DFT results

Task: estimate the PET-MAD-S 1.6 (machine-learned potential) result for CoPtW2 (Pmm2, #25).
Answer: volume per atom 14.2 Å3/atom

Task: estimate the LDA result for cubic FOY (F-43m, #216) (remark: doubtful: it includes the strain energy of another functional's geometry).
Answer: relative energy E_rel (reference: P4/nmm structure) 18.00 meV per atom

Task: estimate the r2SCAN+D3(BJ) result for LaYAl2O6 (R32) (+1.2% uniaxial strain along [11-20]).
Answer: uniaxial stress (tension positive) 4.166 GPa

Q: What does PBEsol give for La4O9Y2 (R3, #146) (ε_biax = +1% in the (0001) plane)?
A: The out-of-plane strain ε⊥ for the (0001) orientation is -1.227 %.

Q: What does MACE-MPA-0 (machine-learned potential) give for Ta3Mn3Sn2 (P-6m2)?
A: The lowest zone-center optical phonon frequency (negative if imaginary) is 26.96 cm^-1.

Task: estimate the PBEsol result for ordered Mg0.75Cd0.25F2 (Cmmm, #65).
Answer: electron band mass 0.56 m0

Q: What does r²SCAN give for C15 CaPd2 (Fd-3m) (at 8 GPa)?
A: The cell parameter a is 7.515 angstrom, the crystal density is 7.917 g/cm3, the average nearest-neighbor distance is 2.810 angstrom, the shortest center-to-vertex distance in the Pd coordination polyhedron is 2.657 angstrom, the maximum first-shell Pd–neighbour separation r_max is 2.657 angstrom and the volumetric strain is -6.323 %.
As measured, CaPd2 (C15 Cu2Mg type, Fd-3m) at ambient pressure has a = 7.665 Å.

Task: estimate the PBEsol result for FeCoAs2 (Pmn21) (+1.2% biaxial strain in the (001) plane).
Answer: theoretical energy gap 0.00 eV

Task: estimate the PBE result for Ca2Li2Mg2O5 (P-3m1, #164) (lattice parameters set to Li2Sr2Mg2O5 values).
Answer: average nearest-neighbor distance 2.241 angstrom and mean bond length between the Ca site and its 6 nearest neighbours 2.425 angstrom

Task: estimate the PBE result for AlInS3 (P6_3/mmc, #194).
Answer: cell parameter a 3.979 angstrom, cell parameter along the c axis 15.39 angstrom, crystal density 3.745 g/cm3 and average nearest-neighbor distance 2.442 angstrom

Q: What does rev-vdW-DF2 give for TiMo2WTe8 (Pmm2)?
A: The crystal density is 7.815 g/cm3, the average nearest-neighbor distance is 2.739 angstrom, the cell parameter a is 3.568 angstrom, the b-axis lattice constant is 13.83 angstrom, the cell parameter along the c axis is 6.221 angstrom and the mean bond length between the W site and its 6 nearest neighbours is 2.740 angstrom.

Q: What does PBE+U give for CrGe3O9Sr (Cc, #9)?
A: The formation energy is -2.28 eV/atom.

Q: What does PBE give for Hf2TiNbN4 (Imma) (Imma order with 46% unlike pairs)?
A: The density of states within about 0.4 eV of the Fermi energy is 0.377 states/eV per atom and the ΔE relative to the P2/m configuration is 0.489 meV per atom.

Task: estimate the PBE result for ordered Si0.25Ge0.75 (P-4m2, #115).
Answer: volume per atom 22.9 Å3/atom

Q: What does PET-OMat-S (machine-learned potential) give for ordered W0.5Mo0.5N (P6_3/mmc, #194) (-0.75% strain applied along the [0001] axis)?
A: The volume per atom is 10.1 Å3/atom.

Q: What does PBEsol give for ordered Ge0.5Si0.5O2 (C222_1, #20)?
A: The harmonic average of the effective mass of holes over crystal directions is 2.646 m0.